crystal  space group  case  theory  remark  result
amorphous ternary oxide containing gallium and zinc in a mole ratio of 1 to 2  -  O atom (bonded to 1 Ga and 2 Zn; 3.58 Å from the defect) at an O vacancy (charge 0; the missing O was bonded to 4 Zn; nearest metals Zn at 1.5 Å, Zn at 1.6 Å, Zn at 1.9 Å, Zn at 2.2 Å and Zn at 3.1 Å)  r2SCAN  not checked against measurements; a learned potential made the glass; with the core hole its sign may differ  O 1s binding energy shift in the initial-state approximation, relative to the O mean in the pristine film -0.15 eV; initial-state oxygen 1s core-electron binding energy minus that of the same atom without the defect 0.00 eV
H2 adsorbed on Ni-terminated δ-Ni2Si(100) (axes b < a < c) precovered with 5.7 Cl per nm²  -  1.05 nm² cell  optB88-vdW//rev-vdW-DF2  the same calculation in rev-vdW-DF2 missed its lab check on clean surfaces  adsorption energy, with more negative values meaning stronger binding -0.49 eV; adsorption energy relative to that on the clean surface (positive = destabilized) 0.03 eV
MoBr$_2$ on Si-terminated Mo$_3$Si(110) with 17.7 preadsorbed Si atoms per nm²  -  in-plane cell area 1.35 nm²  RPBE//rev-vdW-DF2  the same calculation in rev-vdW-DF2 missed its lab check on clean surfaces; the surface itself rearranges; the search may have missed a lower arrangement of the layer  E$_{form}$ (ref. Mo(s), HBr(g), H$_2$(g)) -1.58 eV; adsorption energy relative to that on the clean surface (positive = destabilized) 0.08 eV
isolated Mn adatom on clean, distorted cubic TaN(100)  -  -  RPBE  the same calculation in r2SCAN+rVV10 missed its lab check on barriers; a soft, vacancy-free slab, unlike the real crystal  surface migration energy by the hopping mechanism, easiest direction 0.300 eV; activation energy for adatom hopping in the second easiest direction 0.337 eV
amorphous ternary oxide containing gallium and zinc in a mole ratio of 1 to 1  -  O atom (neighbours Ga at 1.84 Å (which has 4 O), Zn at 1.90 Å (4 O), Zn at 1.94 Å (4 O)), pristine, quenched model 8, 1 eV broadening, energies calibrated against the measured ZnO peak  r²SCAN with a full core hole  not checked against measurements; a learned potential made the glass  cross section at the 1st of 2 maxima in the O K-edge NEXAFS spectrum 1.23 Mb; cross section at the 2nd of 2 maxima in the O K-edge NEXAFS 0.49 Mb
hafnon (HfSiO$_4$)  -  Ag interstitial  DD-RSH-CAM  a lower state may be missing; the carriers may be the host's own; less sure for a partly filled d or f shell; a charge may not be stable; this method missed its lab check  ε(2+/3+) − E$_v$ 0.89 eV; E$_c$ − ε(2+/3+) 8.00 eV
Zn$_2$SnO$_4$  P4$_1$22  Re-for-Sn substitution, μ$_i$ = μ$_i$(pure element) for every species  r²SCAN with HSE06 band edges  not checked against measurements  defect formation energy at mid-gap 0.27 eV; ground-state defect charge for E$_F$ − E$_V$ = E$_g$/2 2 e
initially bare W(110), then modified (added Cl: 10.6 per nm²)  -  recoil ejection of WCl from the surface, kick along the outward normal to the group WCl as a whole, which has 10 W-W bonds to the surface and whose W lies 2.38 Å below the highest atom, 0.85 nm² cell at 0 K, one trajectory after a recoil of 10.86 eV  r²SCAN molecular dynamics  -  normal component of the WCl kinetic energy after 16.95 fs 9.88 eV; normal component of the WCl kinetic energy after 35.48 fs 8.35 eV; normal component of the WCl kinetic energy after 55.93 fs 6.24 eV; normal component of the WCl kinetic energy after 77.99 fs 4.29 eV; normal component of the WCl kinetic energy after 106 fs 2.89 eV; normal component of the WCl kinetic energy after 141.72 fs 1.80 eV
P-4m2 InAlP$_2$ with 3.4×10²⁰ C atoms/cm³ occupying 3.12% of the In positions  -  chemically ordered alloy, neutral supercell dopants, host r2SCAN lattice constants, m site symmetry, SOC neglected  TASK on r²SCAN geometries  not checked against measurements; another form is close in energy, and other methods may prefer it  theoretical average energy above E$_V$ of the second-lowest minority-spin defect band in the gap 2.34 eV; theoretical bottom of the second-lowest minority-spin impurity band in the forbidden gap, referenced to the valence band top 2.07 eV; theoretical top of the second-lowest minority-spin impurity band in the gap above the valence band edge 2.53 eV; filling of the second-lowest minority-spin impurity band in the gap 0.0 %; percentage of the second-lowest minority-spin in-gap impurity band on C 14 %; 2nd-lowest minority-spin in-gap IB weight on C's neighbors 26 %
product complex (PC) of WCl$_5$(g) + Si(OSiH$_3$)$_3$(g) → WCl$_4$(g) + SiCl(OSiH$_3$)$_3$(g)  -  triplet; second reactant: a molecular model of an E′ centre, which is a threefold Si with an unpaired electron; surface modeled: silica  PW6B95-D3(BJ)//ωB97X-D3(BJ)  not checked against measurements; strong spin-orbit coupling is left out  H(298 K) − ΣH(free reactants, 298 K) -279.8 kJ mol⁻¹
GaF3(01-12) with one added GaF3 unit  -  reaction Ga(HCOO)2* + F* + HCOOH(g) → Ga(HCOO)3* + HF(g) at the added Ga atom (originally bonded to 6 F), 2.01 nm² cell  ωB97M-V//r²SCAN+rVV10  not checked against measurements; a state is an ion pair, not a neutral adsorbed molecule; a state may be metastable  energy change on ligand uptake -0.05 eV
bare diamond(100), with symmetric dimers (2×1)  -  surface C atom (bonded to 3 C, and to O of the adsorbate; 0.1 Å above the adsorbate-free surface's top heavy atom) beside intact adsorbed MoO2Cl2, surface concentration Γ = 0.99 nm⁻²  r²SCAN+rVV10  partly dissociated, with a bond stretched by over 18%  shortest C–C bond length 1.53 Å; maximum bond distance r$_{max}$(C–C) 1.65 Å; r(C_surf–O_ads) 1.41 Å